Formula & System & Theory & Remark & Bare-substrate work function [eV] \\
\hline
bare Al(111) & ordered monolayer of the phosphonic acid C4H11O3P (R-PO(OH)2 → RPO3* + H2, R = butyl), 4.15 molecules per nm², 2 per cell & optB88-vdW on rev-vdW-DF2 geometries & not checked against measurements; noisy by about 0.05 eV & 4.21 \\